| Formula | Space group | System | Theory | Remark | Result |
|---|---|---|---|---|---|
| ferroelectric orthorhombic HfO₂ | - | complex of a silicon substitutional on hafnium and a lanthanum substitutional on hafnium, charge 0, spin 1/2, about C1 symmetry, nucleus: Hf with 7 O at 2.06 to 2.20 Å, 2.14 Å from the atom with the most spin | PBEsol on HSE06 geometries | a lower, rearranged state exists; the electron may be partly the host's own | Voronoi atomic spin population ρ -0.007 electrons |
| 4H-SiC | - | complex of a magnesium substitutional on silicon and an aluminum substitutional on silicon, 4H polytype, charge -1, spin 1, on the hexagonal site of Si and the quasi-cubic site of Si, about Cs symmetry, nucleus: Si with 4 C at 1.85 to 1.89 Å, 3.84 Å from the atom with the most spin, mean of 2 alike | HSE06 | - | Voronoi atomic spin population ρ 0.003 electrons; N_s↑ − N_s↓ in the atom's PAW sphere -0.003 electrons; N_p↑ − N_p↓ in the atom's PAW sphere -0.004 electrons; d-orbital spin population in the atom's PAW sphere 0.010 electrons |
| zinc-blende GaP | F-43m | Sb on Ga's site, charge -1, spin 1/2, about C3v symmetry, nucleus: P with 4 Ga at 2.36 to 2.37 Å, 3.85 Å from the atom with the most spin, mean of 3 alike | PBEsol on HSE06 geometries | - | Voronoi atomic spin population ρ 0.013 electrons |
| monoclinic ZrO₂ | No. 14 | complex of a gallium substitutional on zirconium and a chlorine substitutional on oxygen, charge -1, spin 1/2, on the O site with 3 Zr at a mean 2.09 Å, about C1 symmetry, nucleus: Ga with 5 O at 1.90 to 2.11 Å and 1 Cl at 2.34 Å, part of the defect, 4.63 Å from the atom with the most spin | r2SCAN on HSE06 geometries | this charge is never the stable one | Voronoi atomic spin population ρ 0.000 electrons |
| c-Si | - | complex of iron in an interstitial position and substitutional gold, charge 0, spin 3/2, about Cs symmetry, nucleus: Si with 4 Si at 2.35 to 2.41 Å and 1 Fe at 2.64 Å, 2.64 Å from the atom with the most spin | r2SCAN on HSE06 geometries | - | Voronoi atomic spin population ρ 0.011 electrons |
| α-Al2O3 | R-3c | Ir on Al's site, charge +2, spin 1, about C1 symmetry, nucleus: O with 3 Al at 1.88 to 2.04 Å and 1 Ir at 1.95 Å, 1.95 Å from the atom with the most spin | r2SCAN on HSE06 geometries | - | Voronoi atomic spin population ρ 0.090 electrons |
| HfSiO₄ | No. 141 | complex of an yttrium substitutional on hafnium and a boron substitutional on silicon, charge -1, spin 1/2, about Cs symmetry, nucleus: Hf with 8 O at 2.10 to 2.26 Å, 4.19 Å from the atom with the most spin | DD-PBE0 on HSE06 geometries | - | Voronoi atomic spin population ρ 0.009 electrons |
| HfZrO4 | Pc | C on O's site next to W on Hf's site, polar orthorhombic phase, Hf and Zr in alternate (001) planes, charge +1, spin 1/2, on the O site with 2 Hf and 1 Zr at a mean 2.11 Å, about C1 symmetry, nucleus: C with 1 W at 1.85 Å, 1 Hf at 2.36 Å and 1 Zr at 2.36 Å, part of the defect and with the most spin | r2SCAN on HSE06 geometries | this charge is never the stable one | Voronoi atomic spin population ρ 0.531 electrons |